First-principles data

* Σ35 (513)[11-2] symmetric tilt grain boundary in fcc Ir: r2SCAN nearest-neighbor Ir-Ir distance (shortest) 2.55 Å
* wurtzite AlN, Cl-on-N substitution, q = +2, without phonon-carrier scattering, orientational average: r²SCAN + T-matrix and Boltzmann transport (remark: this method missed its lab check on dopants that give free carriers; the defect's scattering is probably a little low) phononic thermal conductivity at 300 K with 1 × 10¹⁷ defects per cubic centimeter 344 W/m-K, phonon heat conductivity for 1 × 10¹⁸ defects per cubic centimetre at 300 K 337 W/m-K, κ_lat(300 K) at a defect concentration of 1×10¹⁹ cm⁻³ 291 W/m-K, κ_latt(300 K) at a defect concentration of 1×10²⁰ cm⁻³ 170 W/m-K, kL (300 K, defect conc. 1e21 cm⁻³) 72.3 W/m-K